Simulation summary

| Compound | Case | Functional | Remark | Negative base-10 logarithm of the acid dissociation constant at 25 °C |
|---|---|---|---|---|
| aqueous equilibrium [Al(C2H7O7P2)(H2O)4]²⁺ + H2O ⇌ [Al(C2H6O7P2)(H2O)5]⁺ + H⁺ | ligand, in any protonation state: 1-hydroxyethane-1,1-diphosphonate | PBE0-D3(BJ)/SMD//B3LYP-D4 with no outer waters and a literature proton hydration energy | the same calculation in ωB97M-V/SMD missed its lab check; the method's mean absolute error on like measurements is 4.1 log units | -2.4 |